Task: estimate the DD-PBE0 on HSE06 geometries result for C on Si's site next to interstitial F in diamond cubic Si in Fd-3m (charge 0, spin 1/2, about Cs symmetry, nucleus: Si with 1 F at 1.83 Å, 1 C at 1.95 Å and 2 Si at 2.38 to 2.39 Å, with the most spin) (remark: this charge is never the stable one; probably depends on the cell's size).
Answer: net unpaired spin inside the atomic Voronoi polyhedron 0.169 electrons

Task: estimate the PBEsol on HSE06 geometries result for Cl on C's site next to interstitial H in 4H-SiC in P63mc (4H polytype, charge +1, spin 1/2, on the quasi-cubic site of C, about C1 symmetry, nucleus: Cl with 4 Si at 2.21 to 2.51 Å, part of the defect, 2.51 Å from the atom with the most spin).
Answer: net unpaired spin inside the atomic Voronoi polyhedron 0.024 electrons